Simulation summary

[GGA-PBEsol] ordered Al0.75Ga0.25P (Cm), +3.6% uniaxial strain along [010], other dimensions held: static dielectric constant κ = 11
[GGA-PBEsol] LaPO4 (I41/amd): static dielectric constant κ = 10 [measured: LaPO4 (P21/c): static permittivity 11.1 (ceramic, at microwave frequency)]
[PBE+D3(BJ)] LiAsO3 (R3m) (remark: doubtful): static dielectric constant κ = 8
[LDA] 2H-WSe2 (P63/mmc), +0.5% biaxial strain in the (0001) plane: static dielectric constant κ = 13 [measured: unstrained WSe2 (P63/mmc): static permittivity 9 (along c)]
[GGA-PBEsol] wurtzite CdS, +2% biaxial strain in the (0001) plane, other dimensions held (remark: doubtful): static dielectric constant κ = 10 [measured: unstrained CdS (hexagonal, P63mc): static permittivity 10 (at 1 MHz)]
[GGA-PBE] ordered Ga0.5Al0.5N (P4/mmm), -1% uniaxial strain along [001]: static dielectric constant κ = 35
[GGA-PBE] BeCdSi2P4 (I-4), at 4 GPa: static dielectric constant κ = 12
[GGA-PBE] YScInN3 (P3m1), +4.5% shear strain between [11-20] and [1-100]: static dielectric constant κ = 53
[GGA-PBE] InAl2P3 (P3m1): static dielectric constant κ = 11
[LDA] SrCdO2 (R-3m), on the lattice of SrCaO2: static dielectric constant κ = 19
[GGA-PBEsol] ordered Sn0.5Si0.5O2 (F-43m): static dielectric constant κ = 4
[GGA-PBE] ordered AlP0.75As0.25 (R3m): static dielectric constant κ = 11
[r²SCAN] Na3PaF8 (I4/mmm), +1.2% uniaxial strain along [001]: static dielectric constant κ = 6
[GGA-PBE] ScInN2 (R-3m): static dielectric constant κ = 49
[GGA-PBE] TaNbN2 (Imm2) (remark: doubtful): static dielectric constant κ = 26
[GGA-PBEsol] Hf3GeO8 (P-43m): static dielectric constant κ = 21
[GGA-PBEsol] 4H-SiC (P63mc), +4.5% biaxial strain in the (0001) plane: static dielectric constant κ = 11 [measured: unstrained SiC (4H, P63mc): static permittivity 9.7 (300 K)]
[AM05] antifluorite Li2S (Fm-3m): static dielectric constant κ = 8
[GGA-PBEsol] TiSiC2 (P3m1), -1% uniaxial strain along [0001] (remark: doubtful): static dielectric constant κ = 23
[PBE+D3(BJ)] YOI (P4/nmm), on the lattice of BiOI: static dielectric constant κ = 16
[PBE+D3(BJ)] ZrSSe (P3m1) (remark: doubtful): static dielectric constant κ = 45
[GGA-PBEsol] La2O3 (P6/mmm), -1% biaxial strain in the (0001) plane: static dielectric constant κ = 19 [measured: unstrained La2O3 (hexagonal, P-3m1): static permittivity 30]
[GGA-PBE] antifluorite Rb2Se (Fm-3m), +2.4% biaxial strain in the (110) plane, other dimensions held: static dielectric constant κ = 7
[GGA-PBEsol] spinel Mg2GeO4: static dielectric constant κ = 8